Simulation summary

When the band of the symmetric W-Cl stretch of Cl bonded to Ir and W (one mode per cell) at the reacting site after the step WCl5 → WCl4* + Cl* on bare (111)-oriented Ir (in-plane cell area of 1.0 nm²) is calculated with r²SCAN+rVV10 (remark: the product may have lower forms), the mean bond distance of the stretching bonds is 2.398 Å and the Cartesian interatomic force constant along the bond is 7.0 eV/Å².
When Se on Si's site next to Sn on Si's site in diamond cubic Si (Fd-3m) (charge +1, spin 1/2, about C3v symmetry, nucleus: Si with 4 Si at 2.35 to 2.36 Å, 5.81 Å from the atom with the most spin, mean of 3 alike) is calculated with PBEsol on HSE06 geometries (remark: probably depends on the cell's size; the isotropic part lacks core polarization), the ²⁹Si isotropic hf coupling (Axx + Ayy + Azz)/3 is -15.4 MHz and the ²⁹Si dipolar hyperfine coupling T (A∥ = a_iso + 2T) is -0.36 MHz.
When a surface Al atom (bonded to 3 O, and to C of the adsorbate; 0.1 Å below the adsorbate-free surface's top heavy atom) beside reacted ZnEt2 (split into C2H5Zn (on O) and C2H5 (on Al)) on bare a-Al2O3 surface (surface coverage 0.90 nm⁻²) is calculated with HSE06 ΔSCF on r²SCAN+rVV10 geometries (remark: its lab check passed, but had no case like this; one small patch, and a learned potential made the glass; its calibration, in a metal, may not carry over; other products may be lower), the Al 2p3/2 core-level binding energy (CLBE, from the surface's pre-adsorption vacuum level, aligned to one measured peak) is 79.06 eV.
We ran r2SCAN on wurtzite AlN with 16.7% Mg and 16.7% Si on the cation sublattice (ε = -3% (biaxial), (0001) film, Al32Mg8Si8N48 SQS supercell, collective wurtzite-to-wurtzite inversion via the layered-hexagonal geometry) (remark: the same calculation in r2SCAN+rVV10 missed its lab check; real films switch at far lower fields) and found that its Ec,int from the path's maximum slope, forward direction is 55.5 MV/cm and its ideal coercive field from the steepest point of the switching energy profile, backward is 56.9 MV/cm.
We ran LAK on r²SCAN geometries on a Zn atom (bonded to 4 O; 3.43 Å from the defect) at an O vacancy holding one H (charge -1; as H on metal; the missing O was bonded to 3 In and 1 Zn; nearest metals In at 2.2 Å, In at 2.2 Å, Zn at 2.3 Å, In at 2.3 Å and In at 3.1 Å) in In-Zn-O in the amorphous phase (In:Zn at. ratio 1:2) (remark: such values missed their lab check; a learned potential made the glass; it may ionize in a larger cell; metals trap two of the electrons, and in HSE06 such forms are almost never as stable as charge +1) and found that its nuclear quadrupole coupling constant C_Q of ⁶⁷Zn is -26.3 MHz.
When the point defect W_i in rutile magnesium fluoride (#136) (μi = μi(pure element) for every species) is calculated with HSE06 (remark: a lower state may be missing; a hybrid suits this metal reservoir poorly; not checked against measurements), the E_form (EF at midgap) is 6.95 eV, the q minimizing the formation energy E_f(q) at EF = Eg/2 above the VBM is 3 e, the defect formation energy of the +4 charge state for EF at the valence band edge is -9.70 eV, the defect formation energy of the +3 charge state for EF at the valence band edge is -7.25 eV, the defect formation energy of the +2 charge state for EF at the valence band edge is -1.21 eV and the defect formation energy of the +1 charge state for EF at the valence band edge is 5.03 eV.
When the bimolecular gas-phase exchange SiCl(CH3)3 + GeH4 → SiHCl(CH3)2 + GeH3CH3 is calculated with ωB97M-V//ωB97X-D3(BJ) (remark: not checked against measurements), the ΔH of reaction at 298 K is 26.3 kJ mol⁻¹, the reaction free energy ΔG at 100 °C and 1 bar is 17.0 kJ mol⁻¹, the reaction free energy ΔG at 200 °C and 1 bar is 14.5 kJ mol⁻¹, the reaction free energy ΔG at 300 °C and 1 bar is 12.1 kJ mol⁻¹ and the reaction free energy ΔG at 400 °C and 1 bar is 9.7 kJ mol⁻¹.
When the aqueous cleavage of the Si-N bond of Si(NH2)3-NH2 (a cluster model of silicon nitride) by HF2⁻ (4 further explicit waters, etchant at 1 mol/L, an alternative to the lowest path found, associative path) is calculated with r²SCAN-D4/SMD//B3LYP-D4 (remark: this method missed its lab check; ωB97M-V's Si-N barriers are far below those from measured etch rates), the effective activation Gibbs energy at 25 °C (maximum rise above the lowest preceding minimum, reactants included) is 26.2 kJ mol⁻¹.